DFT results

Task: estimate the rev-vdW-DF2 result for B6N5P [Cm] (-0.8% biaxial strain in the (001) plane).
Answer: lattice constant a 13.04 Å, lattice constant b 2.555 Å, lattice constant c 8.569 Å, density 2.127 g/cm³, mean distance to the nearest neighbour 1.477 Å and shortest distance from B to its first shell of neighbours 1.416 Å